Simulation summary

Calculations on the deprotonation of [Ag(HSO4)(H2O)3] to [Ag(SO4)(H2O)3]⁻ and H⁺ in aqueous solution (ligand, in any protonation state: sulfate) with PBE0-D3(BJ)/SMD//B3LYP-D4 with 12 explicit outer waters (remark: the same calculation in ωB97M-V/SMD missed its lab check; the method's mean absolute error on like measurements is 2.2 log units) yield a pKa at 25 °C of 1.8.
Calculations on the band of the rock of CH3 bonded to C (mixed with the rock of CH3 bonded to N; rock of CH2 bonded to C and N; the highest in wavenumber of 4 such; one mode per cell) at the reacting site after the step Hf(NEtMe)4 → Hf(NEtMe)3* + NEtMe* on bare Si(100), with buckled dimers (p(2×2)) (1.2 nm² cell) with PBEsol (remark: not checked against measurements; the product may have lower forms) yield an infrared intensity (per cell, field normal to the surface) of 3.5 km/mol.
With r2SCAN with semicore states, we obtain for an In atom (bonded to 6 O at 2.10 to 2.30 Å) in amorphous 5:1:3 indium-gallium-zinc oxide (defect-free, melt-quenched sample 3) (remark: such values missed their lab check, which had only other elements; a learned potential made the glass) a quadrupole coupling C_Q of ¹¹⁵In of 230 MHz.
Calculations on the reaction Zn(hfac)* + Hhfac(g) → Zn(hfac)2* + H* (on O) at a top Zn atom (originally bonded to 3 O) on bare wurtzite ZnO(10-10) (1.34 nm² cell) with rev-vdW-DF2//r2SCAN+rVV10 (remark: not checked against measurements; a state may be metastable; crowded by its periodic images) yield a reaction energy of the ligand's uptake of -1.46 eV.